Calculated properties

According to r2SCAN, the V_Si–Br complex in RuSi (#221) (Br coordination: 8 Ru + 6 Si) has a Br LVM energy (lowest of 3 modes, fixed host) of 21 meV, a second-lowest of the three local vibrational mode energies of Br (host atoms fixed) of 21 meV and a highest vibrational mode energy ħω of Br (host atoms fixed) of 21 meV.

According to r2SCAN, Br migration by the interstitial mechanism in Al (Fm-3m) (at the highest saddle for diffusion in three dimensions, Br next to 8 Al, host Al displaced off the lattice sites) has a lower vibrational energy ħω of Br perpendicular to the migration path (host atoms fixed) of 18 meV and a higher vibrational energy ħω of Br perpendicular to the migration path (host atoms fixed) of 26 meV.